DFT results

Within GGA-PBEsol, MgMnGe (P4/nmm, #129) is found to have an intrinsic resistivity at 300 K of 89.0 μΩ-cm.